DFT results

Task: estimate the LDA result for tetragonal UCuBi2(100) in P4/nmm (4.5-Å-thick slab) (remark: not the ground state).
Answer: magnetic moment per atom 0.4 μB per atom

Task: estimate the HSE06 result for monoclinic Zr2CoS4(010) in Cm (3.6-Å-thick slab).
Answer: magnetic moment per atom 0.1 μB per atom